r2SCAN+rVV10 run on luzonite-type In0.75Ga0.25As(210) surface (P-43m), As termination above 2 In, from the bulk band edges finished: electron affinity (EA) = 4.6 eV
r²SCAN run on α-Al2O3(10-11) surface (R-3c), O termination above Al, O and Al, from the bulk band edges finished: electron affinity (EA) = 1.5 eV [observed: Al2O3 (phase not stated): electron affinity 1.92 eV]